Calculated properties

Q: What does r2SCAN + Boltzmann transport with a constant mean free path give for sodium zinc antimonide (P4/nmm) (r2SCAN-optimized geometry) (remark: this method missed its lab check; it has a gap, or nearly one, in some functional, so may be no metal; so anisotropic that a polycrystal's value can lie far from the mean)?
A: The apparent carrier density from the size of the mean Hall coefficient at 295 K is 0.0317 ×10²² cm⁻³ and the Hall mobility at 295 K per nm of mean free path is 13.4 cm²/(V s).

Q: What does PBEsol + Boltzmann transport with a constant mean free path give for CaHgPb (P6₃/mmc) (r2SCAN-optimized geometry) (remark: the same calculation in r2SCAN missed its lab check)?
A: The apparent carrier density from the size of the mean Hall coefficient at 295 K is 2.23 ×10²² cm⁻³ and the Hall mobility at 295 K per nm of mean free path is 1.47 cm²/(V s).

Task: estimate the r2SCAN + Boltzmann transport with a constant mean free path result for CaPtCd (Pnma) (at the r2SCAN equilibrium geometry, lattice constants ordered b < a < c) (remark: this method missed its lab check; the bands' parts of the mean Hall coefficient nearly cancel, so unequal scattering could change even its sign).
Answer: apparent carrier density from the size of the mean Hall coefficient at 295 K 4.03 ×10²² cm⁻³ and Hall mobility at 295 K per nm of mean free path 0.883 cm²/(V s)

Task: estimate the HSE06 + Boltzmann transport with a constant mean free path result for Chevrel LiMo₆S₈ (r2SCAN-optimized geometry) (remark: the same calculation in r2SCAN missed its lab check).
Answer: apparent carrier density from the size of the mean Hall coefficient at 295 K 7.47 ×10²² cm⁻³ and Hall mobility at 295 K per nm of mean free path 0.238 cm²/(V s)

Task: estimate the r2SCAN + Boltzmann transport with a constant mean free path result for BaAg₂ (P6/mmm) (r2SCAN-optimized geometry) (remark: this method missed its lab check).
Answer: apparent carrier density from the size of the mean Hall coefficient at 295 K 0.817 ×10²² cm⁻³ and Hall mobility at 295 K per nm of mean free path 3.36 cm²/(V s)

Task: estimate the r2SCAN + spin-orbit coupling + Boltzmann transport with a constant mean free path result for C15 LuRh₂ (Fd-3m) (r2SCAN-optimized geometry) (remark: the same calculation in r2SCAN missed its lab check).
Answer: apparent carrier density from the size of the mean Hall coefficient at 295 K 4.79 ×10²² cm⁻³ and Hall mobility at 295 K per nm of mean free path 0.831 cm²/(V s)

Q: What does LAK + Boltzmann transport with a constant mean free path give for Lu₃Ru₂Ge₃ (Cmcm) (r²SCAN geometry, a < b < c setting) (remark: the same calculation in r2SCAN missed its lab check; so anisotropic that a polycrystal's value can lie far from the mean)?
A: The apparent carrier density from the size of the mean Hall coefficient at 295 K is 0.983 ×10²² cm⁻³ and the Hall mobility at 295 K per nm of mean free path is 1.91 cm²/(V s).

Q: What does r2SCAN + spin-orbit coupling + Boltzmann transport with a constant mean free path give for SrPd₃O₄ (Pm-3n) (r2SCAN-optimized geometry) (remark: the same calculation in r2SCAN missed its lab check; it has a gap, or nearly one, in some functional, so may be no metal)?
A: The apparent carrier density from the size of the mean Hall coefficient at 295 K is 1.02 ×10²² cm⁻³ and the Hall mobility at 295 K per nm of mean free path is 0.446 cm²/(V s).

Task: estimate the r2SCAN + Boltzmann transport with a constant mean free path result for LaTiGe₃ (P6₃/mmc) (r2SCAN-optimized geometry) (remark: this method missed its lab check).
Answer: apparent carrier density from the size of the mean Hall coefficient at 295 K 1.22 ×10²² cm⁻³ and Hall mobility at 295 K per nm of mean free path 1.55 cm²/(V s)

Task: estimate the r2SCAN + spin-orbit coupling + Boltzmann transport with a constant mean free path result for epsilon-hafnium(II) hydride (I4/mmm) (r2SCAN-optimized geometry) (remark: the same calculation in r2SCAN missed its lab check).
Answer: apparent carrier density from the size of the mean Hall coefficient at 295 K 1.31 ×10²² cm⁻³ and Hall mobility at 295 K per nm of mean free path 2.11 cm²/(V s)

Q: What does r2SCAN + spin-orbit coupling + Boltzmann transport with a constant mean free path give for NaCl-type tin antimonide (r2SCAN-optimized geometry) (remark: the same calculation in r2SCAN missed its lab check; without dispersion, so weakly bound layers or chains may lie too far apart)?
A: The apparent carrier density from the size of the mean Hall coefficient at 295 K is 4.40 ×10²² cm⁻³ and the Hall mobility at 295 K per nm of mean free path is 1.40 cm²/(V s).

Q: What does PBEsol + Boltzmann transport with a constant mean free path give for PtTe (R-3m) (r2SCAN structure) (remark: the same calculation in r2SCAN missed its lab check; without dispersion, so weakly bound layers or chains may lie too far apart)?
A: The apparent carrier density from the size of the mean Hall coefficient at 295 K is 3.61 ×10²² cm⁻³ and the Hall mobility at 295 K per nm of mean free path is 1.43 cm²/(V s).

Q: What does HSE06 + Boltzmann transport with a constant mean free path give for HfNiP (Pnma) (at the r2SCAN equilibrium geometry, lattice constants ordered b < a < c) (remark: the same calculation in r2SCAN missed its lab check)?
A: The apparent carrier density from the size of the mean Hall coefficient at 295 K is 2.07 ×10²² cm⁻³ and the Hall mobility at 295 K per nm of mean free path is 1.35 cm²/(V s).

Task: estimate the HSE06 + Boltzmann transport with a constant mean free path result for LiTi₃S₆ (P-3m1) (r2SCAN-optimized geometry) (remark: the same calculation in r2SCAN missed its lab check; without dispersion, so weakly bound layers or chains may lie too far apart; so anisotropic that a polycrystal's value can lie far from the mean; numerically unsure, as it hardly conducts in one direction).
Answer: apparent carrier density from the size of the mean Hall coefficient at 295 K 0.791 ×10²² cm⁻³

Q: What does PBEsol + Boltzmann transport with a constant mean free path give for ScOsB2 (Pnma) (r2SCAN structure, axes b < a < c) (remark: the same calculation in r2SCAN missed its lab check)?
A: The apparent carrier density from the size of the mean Hall coefficient at 295 K is 2.08 ×10²² cm⁻³ and the Hall mobility at 295 K per nm of mean free path is 1.03 cm²/(V s).

Q: What does HSE06 + Boltzmann transport with a constant mean free path give for Zr₂Ga (I4/mcm) (r2SCAN-optimized geometry) (remark: the same calculation in r2SCAN missed its lab check)?
A: The apparent carrier density from the size of the mean Hall coefficient at 295 K is 3.39 ×10²² cm⁻³ and the Hall mobility at 295 K per nm of mean free path is 1.47 cm²/(V s).

Task: estimate the LAK + Boltzmann transport with a constant mean free path result for Lu₅Ge₃ (P6₃/mcm) (r2SCAN-optimized geometry) (remark: the same calculation in r2SCAN missed its lab check).
Answer: apparent carrier density from the size of the mean Hall coefficient at 295 K 0.540 ×10²² cm⁻³ and Hall mobility at 295 K per nm of mean free path 3.10 cm²/(V s)

Task: estimate the r2SCAN + spin-orbit coupling + Boltzmann transport with a constant mean free path result for Li₂PtSb (F-43m) (r2SCAN-optimized geometry) (remark: the same calculation in r2SCAN missed its lab check).
Answer: apparent carrier density from the size of the mean Hall coefficient at 295 K 2.23 ×10²² cm⁻³ and Hall mobility at 295 K per nm of mean free path 2.28 cm²/(V s)

Task: estimate the LAK + Boltzmann transport with a constant mean free path result for La2PBr2 (P-3m1) (r2SCAN structure) (remark: the same calculation in r2SCAN missed its lab check; without dispersion, so weakly bound layers or chains may lie too far apart; so anisotropic that a polycrystal's value can lie far from the mean; numerically unsure, as it hardly conducts in one direction).
Answer: apparent carrier density from the size of the mean Hall coefficient at 295 K 1.02 ×10²² cm⁻³

Task: estimate the HSE06 + Boltzmann transport with a constant mean free path result for CaCdPb (P-62m) (r2SCAN-optimized geometry) (remark: the same calculation in r2SCAN missed its lab check).
Answer: apparent carrier density from the size of the mean Hall coefficient at 295 K 0.319 ×10²² cm⁻³ and Hall mobility at 295 K per nm of mean free path 3.14 cm²/(V s)

Q: What does r2SCAN + spin-orbit coupling + Boltzmann transport with a constant mean free path give for pyrite-type palladium diantimonide (r2SCAN-optimized geometry) (remark: the same calculation in r2SCAN missed its lab check)?
A: The apparent carrier density from the size of the mean Hall coefficient at 295 K is 0.603 ×10²² cm⁻³ and the Hall mobility at 295 K per nm of mean free path is 3.11 cm²/(V s).

Task: estimate the HSE06 + Boltzmann transport with a constant mean free path result for BaPtGe3 (I4mm) (r2SCAN structure) (remark: the same calculation in r2SCAN missed its lab check).
Answer: apparent carrier density from the size of the mean Hall coefficient at 295 K 4.46 ×10²² cm⁻³ and Hall mobility at 295 K per nm of mean free path 0.778 cm²/(V s)

Q: What does r2SCAN + Boltzmann transport with a constant mean free path give for LaNi2Ge2 (I4/mmm) (r2SCAN structure) (remark: this method missed its lab check)?
A: The apparent carrier density from the size of the mean Hall coefficient at 295 K is 4.43 ×10²² cm⁻³ and the Hall mobility at 295 K per nm of mean free path is 1.25 cm²/(V s).

Q: What does r2SCAN + spin-orbit coupling + Boltzmann transport with a constant mean free path give for Ta₃Be₂ (P4/mbm) (r2SCAN-optimized geometry) (remark: the same calculation in r2SCAN missed its lab check)?
A: The apparent carrier density from the size of the mean Hall coefficient at 295 K is 4.32 ×10²² cm⁻³ and the Hall mobility at 295 K per nm of mean free path is 1.49 cm²/(V s).